[HSE06] cubic BN, point defect O_i: nearest-neighbor O-N distance (charge state +1) = 1.27 Å, nearest-neighbor O-N distance (charge state 0) = 1.30 Å, nearest-neighbor O-B distance (charge state -2) = 1.47 Å